* trigonal CaSnRuO6 (#163): r2SCAN meta-GGA magnetic moment per atom 0.2 μB/atom
* KPu4Br8 (R-3m): r2SCAN+rVV10 magnetic moment per atom 0.0 μB/atom